crystal & case & functional & remark & barrier to hop into a neighbouring Ru vacancy [eV] \\
\hline
substitutional Bi on the Ru site in amorphous Ru80P20 & unweighted average over sites & PBEsol on r²SCAN geometries & not checked against measurements; a learned potential made the glass; some hops end in hardly any well; only 2 sites gave a value; sites were chosen for an easy hop of the host's atom & 0.50 \\